Simulation summary

Q: What does GAM give for Hf6GeBi2 [P-6] (remark: doubtful: it relaxed to a cell whose proportions differ from the given one's by over 8%)?
A: The formation energy is -0.10 eV per atom.

Task: estimate the LDA (VWN) result for Rh₆IrPt [P4/mmm] (1:1 superlattice).
Answer: density of states within about 0.4 eV of the Fermi level 1.379 states/eV per atom

Task: estimate the MACE-MPA-0 (machine-learned potential) result for V2CoIrNi2Si6 [Pm] (1 + 1 superlattice).
Answer: volume 14.1 Å³ per atom

Q: What does SevenNet-0 (machine-learned potential) give for SrNi₂GaSi [P4/nmm]?
A: The elastic constant C44 is 28.68 GPa, the highest zone-centre vibration of the computed cell is 285.8 cm⁻¹, the Poisson's ratio (Hill average) is 0.367, the longitudinal speed of sound in a polycrystal is 4.441 km/s, the transverse speed of sound in a polycrystal is 2.038 km/s and the elastic Debye temperature is 264.8 K.

Task: estimate the HSE result for NaAgCu2Zr2S6 [Amm2] (1 + 1 superlattice).
Answer: theoretical band gap 1.43 eV

Task: estimate the GGA-PBEsol result for InGaP₂ [P3m1] (1:1 superlattice).
Answer: shear modulus (Hill average) 39.45 GPa, Young's modulus (Hill average) 100.3 GPa, Poisson's ratio (Hill average) 0.271, Vickers hardness (empirical estimate) 5.958 GPa, longitudinal speed of sound in a polycrystal 5.279 km/s and transverse speed of sound in a polycrystal 2.957 km/s

Q: What does r²SCAN+D3(BJ) give for CaCuAuSn₂ [P2/m] (1:1 superlattice)?
A: The volume is 22.4 Å³ per atom.

Q: What does r²SCAN-L give for AgCuAuInBi₂ [Pmm2] (1:1 superlattice)?
A: The density of states within about 0.4 eV of the Fermi level is 0.383 states/eV per atom.